Computed values

We ran HSE03 on Sc2CoGa (P4/mmm) and found that its electronic DOS in a window of about ±0.4 eV centered on the Fermi energy is 0.376 states/eV per atom, its DOS spin polarization near EF is 19.30 % and its largest local magnetic moment (spin contribution) is 1.739 Bohr magnetons.
When Cr substituting for Ta in C15 TaCo2 (Fd-3m) (1 in 8) is calculated with GGA-PBEsol, the electronic DOS in a window of about ±0.4 eV centered on the Fermi energy is 1.396 states/eV per atom, the DOS spin polarization near EF is -10.38 %, the net spin magnetic moment per cell is 7.333 Bohr magnetons and the largest local magnetic moment (spin contribution) is 2.128 Bohr magnetons.